Computed values

Ru5ZnAl6 (Immm), 99Ru Mössbauer spectrum / DFT-r2SCAN / average isomer shift relative to Ru metal: -0.45 mm/s
rhombohedral tantalum ruthenium silicide Ta₂Ru₃Si₂ (R3m, #160), Ru-99 Moessbauer spectrometry / DFT-r2SCAN / average isomer shift relative to Ru metal: -0.22 mm/s
monoclinic BiCm₃Ru₄O₁₄ (C2, #5), Ru-99 Moessbauer spectrometry / DFT-r2SCAN / average isomer shift relative to Ru metal: -0.31 mm/s
orthorhombic Y₆Ru₅Rh intermetallic (Immm, #71), Ru-99 Moessbauer spectrometry / DFT-r2SCAN / average isomer shift relative to Ru metal: -0.20 mm/s